Calculated properties

MnCo₂Si, slab cut parallel to the (110) plane, approximately 8 Å thick, with Fe on the outermost Co sites | DFT (r2SCAN) | density of states within about 0.2 eV of the Fermi energy: 0.748 states/eV per atom | spin polarization P close to the Fermi level: -22.74 % | maximum local spin moment: 3.281 Bohr magnetons
ordered Ge₀.₂₅Si₀.₇₅ (space group C2, No. 5) | DFT-PBE (remark: doubtful) | density of states within about 0.2 eV of the Fermi energy: 0.104 states/eV per atom
niobium diselenide (space group P6₃/mmc, No. 194), freestanding sheet, 4 monolayers | PBE+D3(BJ) | density of states within about 0.2 eV of the Fermi energy: 0.684 states/eV per atom
Ag₃Cd (space group P6₃/mmc, No. 194) | revPBE (remark: doubtful) | density of states within about 0.2 eV of the Fermi energy: 0.244 states/eV per atom